Computed values

Compound; Method; ΔE vs. initial structure [eV]
Si: the Si(001) surface with 1 Cl and 2 H added, structure 4fd27e; r2SCAN meta-GGA; -1.51